crystal	space group	case	method	remark	result
Cd₅Sn₃Se₈	R-3m, rhombohedral	(0001)-plane biaxial strain: +3%, cell clamped out of plane	r2SCAN meta-GGA	-	nearest-neighbor distance averaged over all atoms 2.933 Å; shortest center-to-vertex distance in the Se coordination polyhedron 2.900 Å; longest Se–neighbour distance in the first coordination sphere 3.034 Å
Ag₃HfF₇	Cm, monoclinic	-	r2SCAN meta-GGA	without LO-TO splitting	top zone-centre optical mode 555 cm-1